Computed values

When BaSe2O5 (P21/c) is calculated with r²SCAN, the distance to the convex hull is 0.0 meV per atom, the cohesive energy of the solid is 4.25 eV/atom and the density ρ is 4.74 g/cc.

When a v_O center in columbite-type zinc metavanadate (Wyckoff position 8d at (0.08, 0.12, 0.6)) is calculated with HSE06 (remark: further charges may be stable), the (2+/+) charge transition level above the VBM is 2.15 eV and the (2+/+) charge transition level below the CBM is 1.36 eV.